Simulation summary

Q: What does r2SCAN give for Ti2PdPb (P4/nmm)?
A: The E_f is -0.24 eV/atom.

Task: estimate the r2SCAN result for Sc2Au2B3 (P-3m1, #164) (spin-unpolarized).
Answer: E_f -0.66 eV/atom

Task: estimate the r2SCAN result for Fe2Pt3Al(001) (P2_1/m, #11).
Answer: vacuum work function 4.84 eV

Q: What does r2SCAN+rVV10 give for CaTe2O2F10 (P-1, #2)?
A: The net spin moment is 0.00 μ_B/atom.

Q: What does r2SCAN+rVV10 give for chalcopyrite MgGeP2(103)?
A: The surface energy per unit area is 1.00 J/m2.

Q: What does HSE06 give for Li5GaAs2S (I-4m2)?
A: The calculated minimum direct band gap is 1.78 eV.

Q: What does r2SCAN give for K2Hf4Sb4ON (P4/mmm)?
A: The calculated bandgap is 0.00 eV.

Q: What does r2SCAN give for RaAgAuGeS4 (P2_12_12, #18)?
A: The calculated bandgap is 1.50 eV.